DFT results

## SiCl3CH3(ads) on IrSi(011) (b < a < c setting) with outermost Si layer
detailed balance with unit sticking on rev-vdW-DF2 results
remark: this method missed its lab check on binding energies
log₁₀ of the desorption rate coefficient in s⁻¹ at 200 °C: 11.5
log₁₀ of the desorption rate coefficient in s⁻¹ at 300 °C: 12.2
log₁₀ of the desorption rate coefficient in s⁻¹ at 400 °C: 12.7

## Si2Cl6 adsorbed on Si-terminated NiSi2(111)
detailed balance with unit sticking on rev-vdW-DF2 results
remark: this method missed its lab check on binding energies
log₁₀ of the desorption rate coefficient in s⁻¹ at 200 °C: 12.4
log₁₀ of the desorption rate coefficient in s⁻¹ at 300 °C: 13.1
log₁₀ of the desorption rate coefficient in s⁻¹ at 400 °C: 13.6

## BHBr2 adsorbate on Mo(110)
detailed balance with unit sticking on RPBE//rev-vdW-DF2 results
remark: the same calculation in rev-vdW-DF2 missed its lab check on binding energies; some starts fell apart, so it may be short-lived
log₁₀ of the desorption rate coefficient in s⁻¹ at 200 °C: -1.0
log₁₀ of the desorption rate coefficient in s⁻¹ at 300 °C: 2.1
log₁₀ of the desorption rate coefficient in s⁻¹ at 400 °C: 4.3

## SiBr2Cl2 adsorbed on Si-terminated tetragonal MoSi2(112)
detailed balance with unit sticking on rev-vdW-DF2 results
remark: this method missed its lab check on binding energies
log₁₀ of the desorption rate coefficient in s⁻¹ at 200 °C: 12.4
log₁₀ of the desorption rate coefficient in s⁻¹ at 300 °C: 13.1
log₁₀ of the desorption rate coefficient in s⁻¹ at 400 °C: 13.5

## Ti(N(CH3)2)3Cp adsorbed on Al-terminated Al3Ti(110)
detailed balance with unit sticking on r2SCAN+rVV10//rev-vdW-DF2 results
remark: the same calculation in rev-vdW-DF2 missed its lab check on binding energies
log₁₀ of the desorption rate coefficient in s⁻¹ at 200 °C: 8.6
log₁₀ of the desorption rate coefficient in s⁻¹ at 300 °C: 10.6
log₁₀ of the desorption rate coefficient in s⁻¹ at 400 °C: 11.9

## TiF4 adsorbed on N/Ti-terminated TiN(100)
detailed balance with unit sticking on optB88-vdW//rev-vdW-DF2 results
remark: the same calculation in rev-vdW-DF2 missed its lab check on binding energies
log₁₀ of the desorption rate coefficient in s⁻¹ at 200 °C: -16.1
log₁₀ of the desorption rate coefficient in s⁻¹ at 300 °C: -10.2
log₁₀ of the desorption rate coefficient in s⁻¹ at 400 °C: -6.1

## AlF3 on Al-terminated RuAl(100)
detailed balance with unit sticking on RPBE//rev-vdW-DF2 results
remark: the same calculation in rev-vdW-DF2 missed its lab check on binding energies
log₁₀ of the desorption rate coefficient in s⁻¹ at 200 °C: -4.8
log₁₀ of the desorption rate coefficient in s⁻¹ at 300 °C: -1.0
log₁₀ of the desorption rate coefficient in s⁻¹ at 400 °C: 1.6

## CH3C(CH3)C(CH3)CH3 adsorbate on Ru(10-11)
detailed balance with unit sticking on optB88-vdW//rev-vdW-DF2 results
remark: the same calculation in rev-vdW-DF2 missed its lab check on binding energies
log₁₀ of the desorption rate coefficient in s⁻¹ at 200 °C: 2.9
log₁₀ of the desorption rate coefficient in s⁻¹ at 300 °C: 5.7
log₁₀ of the desorption rate coefficient in s⁻¹ at 400 °C: 7.5

## SiCl3N(CH3)2 on CsCl-type RuSi(110) terminated by both Ru and Si
detailed balance with unit sticking on rev-vdW-DF2 results
remark: this method missed its lab check on binding energies
log₁₀ of the desorption rate coefficient in s⁻¹ at 200 °C: 10.2
log₁₀ of the desorption rate coefficient in s⁻¹ at 300 °C: 11.4
log₁₀ of the desorption rate coefficient in s⁻¹ at 400 °C: 12.2

## SiCl3OH on Si-terminated Mo5Si3(110)
detailed balance with unit sticking on r2SCAN+rVV10//rev-vdW-DF2 results
remark: the same calculation in rev-vdW-DF2 missed its lab check on binding energies
log₁₀ of the desorption rate coefficient in s⁻¹ at 200 °C: 12.0
log₁₀ of the desorption rate coefficient in s⁻¹ at 300 °C: 12.8
log₁₀ of the desorption rate coefficient in s⁻¹ at 400 °C: 13.3

## adsorbed CH3CHNCH3 on Al/Sc-terminated Al3Sc(111)
detailed balance with unit sticking on r2SCAN+rVV10//rev-vdW-DF2 results
remark: the same calculation in rev-vdW-DF2 missed its lab check on binding energies
log₁₀ of the desorption rate coefficient in s⁻¹ at 200 °C: -1.8
log₁₀ of the desorption rate coefficient in s⁻¹ at 300 °C: 1.7
log₁₀ of the desorption rate coefficient in s⁻¹ at 400 °C: 4.1

## SiHCl3(ads) on PtSi(011) (b < a < c setting) with outermost Si layer
detailed balance with unit sticking on r2SCAN+rVV10//rev-vdW-DF2 results
remark: the same calculation in rev-vdW-DF2 missed its lab check on binding energies
log₁₀ of the desorption rate coefficient in s⁻¹ at 200 °C: 12.1
log₁₀ of the desorption rate coefficient in s⁻¹ at 300 °C: 12.6
log₁₀ of the desorption rate coefficient in s⁻¹ at 400 °C: 13.0